compound; space group; system; theory; result
orthorhombic magnesium silicon nitride; -; -0.8% uniaxial strain along [001]; r2SCAN; "harmonic mean of the directional hole effective masses 1.388 mₑ; E_strain 0.694 meV atom⁻¹; σ (uniaxial, tension positive) -2.362 GPa"
trigonal CdSe2Te4Zn5; P3m1; -; r2SCAN; harmonic mean of the directional hole effective masses 0.343 mₑ